Se3 Sn2 Te1 (space group Pm, no. 6), sheet, 2-layer-thick film | r²SCAN+D3(BJ)-ATM+SOC (remark: doubtful) | ionization potential: 5.74 eV
RhSbSe4, sheet | HISS | ionization potential: 6.51 eV